At the r2SCAN+U level, Ba4YFe3O12 (P-1) shows a bulk modulus B of 109 GPa.